rhombohedral ZrFe2PbO6 [R3, No. 146] | DFT (PBE) | mass density: 6.840 g/cm3 | average nearest-neighbor distance: 2.029 angstrom | cell length a: 5.456 angstrom | lattice parameter c: 14.30 angstrom | mean distance d_avg of the 6 nearest atoms from the Zr site: 2.133 angstrom
trigonal Mg2Sr2Li2O5 [P-3m1, No. 164] | DFT (PBE) (remark: doubtful) | directional harmonic mean hole mass ⟨1/m_h*⟩⁻¹: 0.996 m_0
tetragonal NiPtHf2Ge2 [P-4m2, No. 115], under biaxial strain of -1% in the (001) plane | DFT (PBE) | theoretical direct band gap: 0.575 eV
hexagonal ZnO [P6_422, No. 181] | PET-MAD-S 1.6 (machine-learned potential) | frequency of the lowest Γ-point optical mode (negative values denote imaginary frequencies): -26.89 cm-1
WVZr2Se8, free-standing 2D crystal, +3.6% in-plane biaxial strain | DFT (PBEsol) (remark: not the ground state; doubtful) | net spin moment: 0.2 μB per atom
alpha-Sr2VO4 [I4/mmm] | SCAN | net spin moment: 0.1 μB per atom
Ti5W3C4 [R3m], -0.5% biaxial strain in the (0001) plane | DFT (PBEsol) | cell length a: 2.999 angstrom | lattice parameter c: 57.73 angstrom | mass density: 9.296 g/cm3 | average nearest-neighbor distance: 2.089 angstrom | minimum first-shell distance around Ti: 2.063 angstrom | distance from titanium to the furthest atom in its first coordination sphere: 2.097 angstrom
Cd2SSe [P4/mmm], +1.6% uniaxial strain along [001] | PBEsol+SOC (remark: without LO-TO splitting) | maximum zone-center phonon frequency (no LO-TO splitting): 185 cm-1
γ-MoC, -0.5% [0001] uniaxial strain | r2SCAN meta-GGA | theoretical bandgap: 0.0 eV [experimental value: unstrained MoC (phase not stated): band gap = 0 eV (a metal, no gap)]
BN, sheet | DFT (PBEsol) | E_vac − E_CBM: 1.3 eV
rhombohedral ordered Mg0.5Zn0.5GeO3 [R3, No. 146], at a pressure of 6 GPa | r2SCAN meta-GGA | average volume per atom: 10 Å³/atom
cubic LaAlO3 [Pm-3m], +3% uniaxial strain along [001] | DFT (PBE) | mass density: 6.329 g/cm3 | average nearest-neighbor distance: 2.062 angstrom | minimum first-shell distance around Al: 1.891 angstrom | distance from aluminum to the furthest atom in its first coordination sphere: 1.962 angstrom | ⟨ε_⊥⟩: -0.771 % [experimental value: unstrained LaAlO3 (pseudocubic perovskite, R-3c): density = 6.51 g/cm³ (single crystal, 298 K)]
fluorite TiO2 [Fm-3m, No. 225] | r2SCAN meta-GGA | ΔE_f: -3.1 eV per atom [experimental value: TiO2 (rutile, P42/mnm): formation enthalpy = -225.7 kcal/mol]
rhombohedral WSTe [R3m, No. 160] | HSE06@PBE | theoretical bandgap: 0.9 eV
Sc4InAlN6 [Cm] | vdW-DF-cx | theoretical direct band gap: 1.382 eV
rock-salt ZrN [Fm-3m], +1.5% uniaxial strain along [001] | revPBE | DOS within ~0.2 eV of E_F: 0.347 states/eV per atom | average band velocity magnitude at E_F: 9.771 10⁵ m/s | elastic strain energy: 3.791 meV per atom | σ (uniaxial, tension positive): 6.489 GPa